First-principles data

Compound	Space group	Case	Functional	Remark	Result
GaScN2	R-3m	-	mBJ	-	harmonic average of the effective mass of holes over crystal directions 0.786 mₑ
Ag2BaGeS4	I-42m	(001) biaxial strain, ε = +1%	DFT-PBEsol	-	harmonic average of the effective mass of holes over crystal directions 0.476 mₑ; E_strained − E_unstrained 1.275 meV atom⁻¹; average in-plane stress (tensile positive) 0.949 GPa
HgCdPCl	Pmm2	(010) biaxial strain, ε = +1.2%	PBE+D3(BJ)	doubtful	harmonic average of the effective mass of holes over crystal directions 0.485 mₑ
Be3Na2S4	P-6m2	(0001) biaxial strain, ε = +2.4%	DFT-PBEsol	doubtful	harmonic average of the effective mass of holes over crystal directions 0.783 mₑ
MgZn4S4Se	R3m	-	DFT-PBEsol	-	harmonic average of the effective mass of holes over crystal directions 0.401 mₑ
InNaO2	R-3m	-1% uniaxial strain parallel to [11-20]	revPBE+D3(BJ)	doubtful	harmonic average of the effective mass of holes over crystal directions 1.600 mₑ
Y2O3	R-3c	-	WC	doubtful	harmonic average of the effective mass of holes over crystal directions 2.198 mₑ
Sn2SSe	-	two-dimensional (2D) nanosheet	AM05	-	harmonic average of the effective mass of holes over crystal directions 0.339 mₑ